Simulation summary

Calculations on CHCHCCHC adsorbed on the Al/Cu-terminated (001) surface of η2-CuAl, indexed with b < c < a with rev-vdW-DF2 yield a nearest surface Al distance from adsorbate C of 1.98 angstrom, a nearest surface Cu distance from adsorbate C of 2.07 angstrom, a maximum C-C bond length within the adsorbate of 1.44 angstrom and a maximum C-H bond length within the adsorbate of 1.11 angstrom.

Calculations on NiCp2 adsorbed on Al-terminated Ni2Al3(10-11) with rev-vdW-DF2 yield a nearest surface Al distance from adsorbate C of 2.07 angstrom, a maximum Ni-C bond length within the adsorbate of 2.16 angstrom and a maximum C-C bond length within the adsorbate of 1.55 angstrom.

Calculations on CH3C(C)CH2 adsorbed on Al-terminated D023-ZrAl3(110) with rev-vdW-DF2 yield a nearest surface Al distance from adsorbate C of 1.97 angstrom, a nearest surface Zr distance from adsorbate C of 2.46 angstrom, a maximum C-C bond length within the adsorbate of 1.52 angstrom and a maximum C-H bond length within the adsorbate of 1.11 angstrom.

With rev-vdW-DF2, we obtain for Al(CH₃)₃ adsorbed at 8.8 Cl nm⁻² precoverage on the Al-terminated γ-TiAl(110) surface (A = 1.37 nm²) (remark: the surface itself rearranges; the layer rearranges into a lower form than its reference; an adsorbed state may be short-lived; the layer has a lower arrangement that the search missed; the search may have missed a lower arrangement of the layer; may include a further rebuilding of the surface; the layer is metastable) a nearest surface Al distance from adsorbate C of 2.10 angstrom and a maximum Al-C bond length within the adsorbate of 2.25 angstrom.

Calculations on CH₃NCH₂ adsorbed on Al-terminated Al₃Ta(110) with 17.2 × 10¹⁴ atoms/cm² of predeposited Al (A = 1.4 nm²) with rev-vdW-DF2 (remark: the surface itself rearranges) yield a nearest surface Al distance from adsorbate C of 2.01 angstrom, a nearest surface Al distance from adsorbate N of 1.95 angstrom, a maximum C-H bond length within the adsorbate of 1.11 angstrom and a maximum C-N bond length within the adsorbate of 1.49 angstrom.